First-principles data

Compound & Case & Theory & Remark & Result \\
\hline
As_Ga defect close to the pseudomorphic In0.5Ga0.5As-on-InP(001) interface & In0.5Ga0.5As side of interface 1, depth 8.1 Å, 4 As first neighbours & TASK & one site in one model; the same calculation in HSE06 missed its lab check & thermodynamic charge-state transition energy (+2/+1) from the valence band top of In0.5Ga0.5As 0.11 eV; thermodynamic charge-state transition energy (+1/0) from the valence band top of In0.5Ga0.5As 0.43 eV \\
V_In near the Al2O3/In0.5Ga0.5As(001) interface (As-terminated In0.5Ga0.5As) & In0.5Ga0.5As side of interface 2, 2.3 Å in, lower (001) face of In0.5Ga0.5As with As termination against Al2O3, 4 As first neighbours & HSE06 & one site in one model; one charge is only metastable; includes a wider rearrangement of the stack; this method missed its lab check & thermodynamic charge-state transition energy (-2/-3) from the valence band top of In0.5Ga0.5As 1.26 eV; trap depth below the In0.5Ga0.5As conduction band edge, -2/-3 transition -0.74 eV; E(-2/-3) − EV, with EV of amorphous Al2O3 4.84 eV; (-2/-3) charge transition level below the CBM of amorphous Al2O3 0.60 eV \\